According to DFT-HSE06, a thin (100)-oriented layer of HfAu4Ga (about 7 Å thick ({110} on the underlying tetragonal axes), with Pd for the outermost Au) has a density of states within about 0.2 eV of the Fermi energy of 0.380 states/eV per atom.
At the DFT-r2SCAN level, the (110) surface of NiCuAl2 (space group No. 123) (8.2 Å film) shows a density of states within about 0.2 eV of the Fermi energy of 0.356 states/eV per atom.
At the DFT-HSE06 level, the (010) surface of Hf6CN5 (space group No. 65) (20.4 Å film) shows a density of states within about 0.2 eV of the Fermi energy of 0.220 states/eV per atom.
At the DFT-PBEsol level, the (0001) surface of hcp cobalt metal (9.9 Å film) shows a density of states within about 0.2 eV of the Fermi energy of 0.952 states/eV per atom, a degree of spin polarisation around E_F of -66.89 %, a maximum atom-resolved spin moment of 1.663 μ_B, an E_MCA (positive: easy axis, negative: easy plane) of 0.074 meV atom⁻¹, a magnetocrystalline anisotropy energy per unit film area (positive for an easy axis) of 1.131 mJ/m² and an orbital contribution to the magnetic moment of the most magnetic element of 0.073 μ_B.